Simulation summary

| Compound | Symmetry | System | Method | Remark | Surface energy per unit area [J/m2] |
|---|---|---|---|---|---|
| cubic iridium rhodium zinc silicide IrRhZnSi | F-43m | (1 1 0)-oriented surface, d_slab = 10.4 Å | r2SCAN | - | 1.3 |
| tetragonal intermetallic RhPtCu4 | P4/mmm | (1 0 1)-oriented surface, d_slab = 10.5 Å | AM05 | doubtful: it includes the strain energy of another functional's geometry | 2.3 |